Simulation summary

Compound	Space group	Case	Method	Remark	Electron effective mass [electron masses]
In$_2$GaP$_2$Sb	Imm2, No. 44	-	r²SCAN+D3(BJ)	-	0.06
ordered Hf$_{0.25}$Zr$_{0.5}$Ti$_{0.25}$S$_2$	Pm, No. 6	sheet, layer count 2	HISS	doubtful	0.54
Hf2Ti2SnS10	C2/m	-	HSE12s	doubtful	0.65
PbB$_2$O$_3$F$_2$	P31m, No. 157	-	PBEsol	-	0.96
Hg2SiS4	I-42m	-	LDA	-	0.17
HfSSe	C2/m	sheet, 3 layers	HSE06+D3(BJ)	-	0.36
K2MgGeS4	C2	-	rMS-RPBEl	-	1.70
Na$_5$HCl$_4$	I4/mmm, No. 139	-	TPSS	-	0.43
CsK$_2$I$_2$Br	Cmmm, No. 65	-	HSEsol	-	0.36
BiSbO$_4$	I4$_1$/a, No. 88	-	r²SCAN	-	0.72
GaAlSSe2	Cc	-	PBEsol+D3(BJ)	-	0.23
Ta2Ir2AlSb	I-42d	-	r²SCAN+D3(BJ)-ATM	doubtful	0.29
TiSn4S5Se5	Cm	-	r²SCAN+D3(BJ)	-	1.75
SnPtS$_2$Se$_2$	Cm, No. 8	-	r²SCAN+D3(BJ)-ATM+SOC	-	0.43
RbKNaSb	P$\bar{3}$m1, No. 164	-	r²SCAN	-	0.16
Lu2CCl2	R-3m	sheet, 1 layer	LDA	-	0.29
ordered Cd$_2$SnSe$_{0.5}$S$_{3.5}$	Pm, No. 6	-	optPBE-vdW	-	0.21
RbSc$_5$Te$_8$	C2/m, No. 12	-	LDA	doubtful: the gap is so narrow that the bands may be inverted	0.51
BaSr$_2$CrF$_8$	P$\bar{1}$, No. 2	-	r²SCAN	doubtful	8.40
Sn$_2$O$_3$	R$\bar{3}$, No. 148	sheet, layer count 2	HSE06	-	0.82
InGaCrAlO6	R3	-	OFR2	-	0.36
ZnGePAs	Cc, No. 9	-	r²SCAN+D3(BJ)	doubtful	0.22
MoTe$_2$	P$\bar{6}$m2, No. 187	-	HSE12	doubtful	0.55
BaBiSbB$_2$O$_7$	R3, No. 146	-	r²SCAN	-	0.63